First-principles data

crystal & space group & case & method & remark & solute-induced change in volume ΔV per atom of cadmium, referenced to the pure matrix [Å³] \\
\hline
Cu & Fm$\bar{3}$m, cubic & ordered alloy with Cd on 1 of 16 Cu sites, neutral Cu$_{15}$Cd cell, space group Im-3m & r²SCAN & good to about 1 Å³ & 8.6 \\